Task: estimate the r2SCAN result for the (0001) surface plane of hexagonal Mg2Hg intermetallic (P6222).
Answer: E_vac − EF 3.87 eV

Task: estimate the r2SCAN result for the (10-10) surface plane of hexagonal lanthanum manganese copper phosphide La2Mn3Cu9P7 (P-6).
Answer: γ_surf 1.13 J/m²